Simulation summary

* BiGaSn₂ [I-42d, tetragonal]: r2SCAN+rVV10, from the optical spectrum free-carrier plasma frequency ωp 1.54 eV
* Ho3AsSeS [C2/m]: r2SCAN+rVV10, from the optical spectrum free-carrier plasma frequency ωp 4.90 eV
* FMg₃N₃Nb [Pmmm, orthorhombic]: r2SCAN, from the optical spectrum free-carrier plasma frequency ωp 2.42 eV
* Ca₂MgPd₂ [Immm, orthorhombic]: r2SCAN, from the optical spectrum free-carrier plasma frequency ωp 5.12 eV
* Ir2B3 [P63/mmc], wavelength: 633, thickness: 10: r2SCAN, from the optical spectrum free-carrier plasma frequency ωp 4.69 eV
* Ho2NiGe6 [Amm2]: r2SCAN, from the optical spectrum free-carrier plasma frequency ωp 4.14 eV
* Ge₂Pt [Fm-3m, cubic], wavelength: 830, thickness: 10: r2SCAN, from the optical spectrum free-carrier plasma frequency ωp 6.23 eV
* Zr2CN [Fd-3m], wavelength: 633, thickness: 10: PBEsol, from the optical spectrum free-carrier plasma frequency ωp 6.14 eV
* NdO₃Sr₂ [Immm, orthorhombic]: r2SCAN+rVV10, from the optical spectrum free-carrier plasma frequency ωp 4.44 eV
* Ba₃ScTe₅ [P6₃/mcm, hexagonal]: r2SCAN+rVV10, from the optical spectrum free-carrier plasma frequency ωp 2.64 eV
* Br₅Cu₂In₆O₅ [Pmmn, orthorhombic]: r2SCAN, from the optical spectrum free-carrier plasma frequency ωp 2.67 eV
* N₁₄NbTa₅Ti₆ [P1, triclinic]: r2SCAN, from the optical spectrum free-carrier plasma frequency ωp 2.28 eV
* Te2Se [C2/m]: r2SCAN+rVV10, from the optical spectrum free-carrier plasma frequency ωp 6.09 eV
* CuP₅S₃Y₈ [P6₃/mmc, hexagonal]: r2SCAN, from the optical spectrum free-carrier plasma frequency ωp 3.56 eV
* AgAuHg [P3m1], wavelength: 633, thickness: 10: r2SCAN+rVV10, from the optical spectrum free-carrier plasma frequency ωp 7.74 eV
* GaLi₂Mg [P4/nmm, tetragonal]: r2SCAN, from the optical spectrum free-carrier plasma frequency ωp 6.32 eV
* Ba₃Bi₇K₄O₂₁ [R-3m, rhombohedral]: r2SCAN+rVV10, from the optical spectrum free-carrier plasma frequency ωp 3.74 eV
* 3R-CS₂Ta₂ [R-3m, rhombohedral]: r2SCAN, from the optical spectrum free-carrier plasma frequency ωp 4.24 eV
* CoFe₃Pa₂ [Cm, monoclinic]: r2SCAN, from the optical spectrum free-carrier plasma frequency ωp 1.85 eV
* NbS₄Te [P2₁/c, monoclinic]: r2SCAN, from the optical spectrum free-carrier plasma frequency ωp 3.58 eV
* Ba₄Bi₃CdO₁₂ [R-3c, rhombohedral], wavelength: 555, thickness: 200: r2SCAN, from the optical spectrum free-carrier plasma frequency ωp 2.44 eV
* Hg₂Mg [P6₂22, hexagonal]: r2SCAN, from the optical spectrum free-carrier plasma frequency ωp 5.51 eV
* half-Heusler MgAuSn [F-43m]: r2SCAN, from the optical spectrum free-carrier plasma frequency ωp 6.78 eV
* HfN₂Y [Fd-3m, cubic]: r2SCAN, from the optical spectrum free-carrier plasma frequency ωp 5.75 eV